r2SCAN+rVV10 run on C2/c SrGeO3(11-1) on C2/m ZnV2O6(001) finished: ideal work of separation = 0.955 J m-2, shortest distance across the interface = 1.87 Å, dipole potential step across the interface = -0.811 eV
r2SCAN+rVV10 run on WN(0001) (P6̄m2)/MgF₂(100) (P4₂/mnm) interface (remark: this method failed a lab check: work of separation) finished: ideal work of separation = 0.723 J m-2
r2SCAN+rVV10 run on Fd-3m YRh2(110) on P2/c InTaO4(110) finished: shortest distance across the interface = 2.17 Å, dipole potential step across the interface = 0.0823 eV
HSE06 + SOC run on InAs0.125P0.875/In0.4375Al0.5625As on InP(001) finished: conduction band offset of the second layer with respect to the first layer = 0.366 eV, valence band offset of the first layer with respect to the second layer = -0.0726 eV, theoretical band gap of the first layer = 1.23 eV, theoretical band gap of the second layer = 1.53 eV
r2SCAN+rVV10 run on NbN(100) (Fm3̄m)/MoC(101̄0) (P6̄m2) interface finished: ideal work of separation = 3.58 J m-2, shortest distance across the interface = 2.03 Å, contact potential difference Φ(film) − Φ(substrate) = -2.37 eV
r2SCAN+rVV10 run on LiTl(110) (Pm3̄m)/LaBi(100) (Fm3̄m) interface finished: ideal work of separation = 0.833 J m-2, shortest distance across the interface = 2.81 Å, contact potential difference Φ(film) − Φ(substrate) = -0.106 eV
r2SCAN+rVV10 run on Fm-3m NbN(100) on P212121 BeO2H2(001) finished: shortest distance across the interface = 2.01 Å, dipole potential step across the interface = 0.353 eV
r2SCAN+rVV10 with HSE06 band edges run on Cu(111) (Fm3̄m) on ZnO(0001)A (P6₃mc) (remark: this method failed a lab check: a barrier's change between two metals on one substrate) finished: n-type SBH = 0.432 eV, p-type SBH = 2.09 eV; vs experiment: Cu on ZnO: Schottky barrier for electrons 0.45 eV (nonpolar face, vacuum-cleaved, I-V)